Within r²SCAN, GaAl2N3 (P3m1) (P3m1 order with 17% unlike pairs) (remark: doubtful: it includes the strain energy of another functional's geometry) is found to have an energy relative to the P3m1 ordering with 33% unlike pairs of 0.186 meV/atom. Within r²SCAN, CdZn₂Se₃ (P3m1) (P3m1-type order, 17% pairs of dissimilar atoms) is found to have an energy relative to the P3m1 ordering with 33% unlike pairs of -0.241 meV/atom. Within GGA-PBE, CdHgS₂ (P3m1) (P3m1-type order, 50% pairs of dissimilar atoms) (remark: doubtful: it includes the strain energy of another functional's geometry) is found to have an energy relative to the P3m1 ordering with 33% unlike pairs of 0.518 meV/atom. Within GGA-PBEsol, Cd₃Se₂Te (P3m1) (P3m1-type order, 17% pairs of dissimilar atoms) is found to have an energy relative to the P3m1 ordering with 33% unlike pairs of -0.976 meV/atom. Within SevenNet-0 (machine-learned potential), MgZnO₂ (P3m1) (P3m1-type order, 17% pairs of dissimilar atoms) is found to have an energy relative to the P3m1 ordering with 33% unlike pairs of 3.571 meV/atom. Cd₂SSe (P3m1) (P3m1-type order, 50% pairs of dissimilar atoms) was studied in MACE-MPA-0 (machine-learned potential), where its energy relative to the P3m1 ordering with 33% unlike pairs equals -0.504 meV/atom.